## As4 Bi3 O16 Y1 (#81)
r²SCAN results
net magnetic moment μ: 0.00 μB/atom

## B5 Na3 O10 Zn1 (#14)
r²SCAN results
net magnetic moment μ: 0.00 μB/atom

## Ba2 Pd1 Tl1 (#225)
r²SCAN results
net magnetic moment μ: 0.00 μB/atom

## Be3 Cl2 Te2 (#122)
r2SCAN+rVV10 results
net magnetic moment μ: 0.00 μB/atom

## Ca1 F6 Ra2 (#147)
r2SCAN+rVV10 results
net magnetic moment μ: 0.00 μB/atom

## chalcopyrite MgSnAs2
r2SCAN+rVV10 results
net magnetic moment μ: 0.00 μB/atom

## Ga7 O18 Sc5 (#157)
r²SCAN results
net magnetic moment μ: 0.00 μB/atom

## TlZrTe2 (R-3m)
r2SCAN+rVV10 results
net magnetic moment μ: 0.00 μB/atom